ZnFe4Ta (space group F-43m, No. 216), Mo_Ta center, 1 in 4 by GGA-PBEsol (remark: doubtful) → energy of substitution 0.98 eV
Ti5Co2 (space group P-1), Sc substituting for Ti (12-fold site), 1 in 20 by r2SCAN+SOC (remark: doubtful: it includes the strain energy of another functional's geometry) → energy of substitution 0.69 eV
Al5Ba3 (space group P63/mmc, No. 194), Ge_Al center (3-fold site), 1 in 20 by HSE → energy of substitution -0.78 eV
Nb7BaO9 (space group P4/mmm, No. 123), Se_O center (site 1 of 4), 1 in 18 by r2SCAN+rVV10 → energy of substitution 4.60 eV
In6ZrMg (space group P4/mmm, No. 123), Ag_Mg center, 1 in 4 by MACE-MPA-0 (machine-learned potential) → energy of substitution 0.45 eV
Sr2Rh4BiSb3 (space group C222), Cd substituting for Sb (5-fold site), 1 in 9 by AM05 (remark: doubtful: it includes the strain energy of another functional's geometry) → energy of substitution 1.52 eV
Cu3SbSe4 (space group I-42m), Sc substituting for Sb, 1 in 4 by GGA-PBEsol → energy of substitution -2.88 eV
Al3CoRhRu (space group P3m1, No. 156), Cd_Al center (next to 6 Al, 3 Co, 2 Rh and 3 Ru), 1 in 18 by rev-vdW-DF2 (remark: doubtful: it includes the strain energy of another functional's geometry) → energy of substitution 2.87 eV
MoW2N3 (space group P-6m2, No. 187), B_N center (next to 6 W), 1 in 12 by GGA-PBEsol → energy of substitution -1.04 eV
SnAuScS2Se (space group Cmcm, No. 63), Ag_Au center, 1 in 6 by r²SCAN → energy of substitution -0.03 eV
La4MgN (space group P-1, No. 2), O_N center, 1 in 6 by MACE-MPA-0 (machine-learned potential) → energy of substitution -3.00 eV
MgScNi4 (space group F-43m), Co substituting for Ni, 1 in 16 by HSE (remark: doubtful: it includes the strain energy of another functional's geometry) → energy of substitution -0.41 eV
RuScK2O6 (space group Fm-3m, No. 225), Ca_Sc center, 1 in 4 by GGA-PBEsol → energy of substitution 3.30 eV
Mo2ZrO8 (space group C2/m, No. 12), Ta_Mo center, 1 in 8 by HSE (remark: doubtful: it includes the strain energy of another functional's geometry) → energy of substitution -1.19 eV
V2Ca3O8 (space group C2/m, No. 12), Pd_Ca center (site 1 of 2), 1 in 12 by HSE (remark: doubtful: the cell's symmetry or starting geometry may have kept it from a lower structure) → energy of substitution 7.22 eV
In3RhMg3 (space group P63/mmc, No. 194), Zn_In center, 1 in 12 by r²SCAN → energy of substitution 0.36 eV